Within DFT-r2SCAN, intermetallic Pt₂HfIn (P6₃/mmc) is found to have a reflectance at a wavelength of 450 nm of 44 %, a reflectance at a wavelength of 550 nm of 34 %, a reflectance at a wavelength of 633 nm of 35 % and a reflectance at a wavelength of 650 nm of 36 %.
MoB₂O₆ (Ibam) was studied in DFT-r2SCAN, where its conduction-band density-of-states effective mass equals 16 m_e, its N_c at 300 K equals 1.6e+21 cm⁻³, its gap to the next-higher conduction band equals 0.00 eV, its hole effective mass m_h* equals 2.8 m_e, its hole DOS mass m_dh equals 4.7 m_e and its N_v at 300 K equals 2.5e+20 cm⁻³.
Within DFT-r2SCAN, Sc₂Zr₃NbN₆ (scandium zirconium niobium nitride) (C2/m) is found to have a C44 of 188 GPa, a C55 of 188 GPa, a C66 of 158 GPa, a C15 of -30.0 GPa, a C25 of 28.4 GPa and a C35 of 3.6 GPa.
Within DFT-r2SCAN, intermetallic Sc₄Co₂PdZn (R3̄m) is found to have a volume dependence of the magnetic moment, ∂ln m/∂ln V of 1.30 and a bulk modulus of elasticity of 97.3 GPa.
Y3PdAl3Ge2 (P-62m) was studied in DFT-r2SCAN, where its average interband ε₂ between 800 and 2500 nm equals 18.
Within DFT-r2SCAN, intermetallic Ca₂Rh₃CuSn₄ (P4̄m2) is found to have a bare intraband plasma frequency ħω_p of 4.36 eV, a minimum unscreened plasma energy over polarizations of 3.14 eV, an energy of the lowest-lying plasmon of 12.34 eV, a Q_LSP (−ε′/ε″) at 633 nm of 0.70, a solar absorptance of an opaque sample of 34 % and a luminous transmittance T_lum for a 10 nm thin film of 43 %.
Within DFT-r2SCAN, W₂RhIr₂B₅ (tungsten rhodium iridium boride) (Imm2) is found to have a volume of 10.6 Å^3/atom.
Fr5AuH4 (Immm) was studied in r2SCAN+rVV10, where its average electron effective mass equals 0.51 m_e.
intermetallic YCoSn (C2/m) was studied in DFT-r2SCAN, where its worst-axis ρ_0λ equals 28.5 ×10⁻¹⁶ Ω m².
Within DFT-r2SCAN, intermetallic Fe₂RhAl₄ (P2/m) is found to have a formation energy per atom of -0.45 eV per atom.
Y₈AsP₃S₄ (R3̄m) was studied in DFT-r2SCAN, where its real part of the dielectric function at 633 nm equals 1.5 and its dielectric loss factor ε″ at 633 nm wavelength equals 0.75.
Within DFT-r2SCAN, LiLaOTe (P4/nmm) is found to have a magnitude of e²qQ/h at the La site of 61.0 MHz, a highest pure quadrupole resonance frequency of lanthanum of 13.1 MHz, a principal EFG component V_zz at the O site of 0.092 ×10²¹ V/m², a (V_xx − V_yy)/V_zz at the O site of 0.00, a magnitude of e²qQ/h at the O site of 0.057 MHz and a highest pure quadrupole resonance frequency of oxygen of 0.017 MHz.